DFT results

Ni2BiTe (P-6m2); r2SCAN meta-GGA; reflectance dip wavelength: 490 nm; dip reflectivity R_dip: 45 %
ZrCoNi2 (P4/mmm); r2SCAN meta-GGA; Bader partial charge averaged over Zr sites: 1.54 e; Bader partial charge averaged over Co sites: -0.44 e; Bader partial charge averaged over Ni sites: -0.55 e